DFT results

tetragonal vanadium disulfide (VS2) (#136), (100)-oriented surface, film thickness 14.2 Å by PBE -> work function 5.74 eV
Ca2Mg2OF6 (Pmmn) by LDA (remark: doubtful) -> hole mass (harmonic mean over directions) 8.061 m_e
hcp cadmium, (0001)-oriented surface, film thickness 10.6 Å by PBEsol (remark: doubtful) -> density of states within about 0.2 eV of the Fermi level 0.205 states/eV per atom
molybdenum disulfide (MoS2), Re-on-Mo substitution (ReMo) in a sheet, 25% Re-doped by PBE -> work function 3.98 eV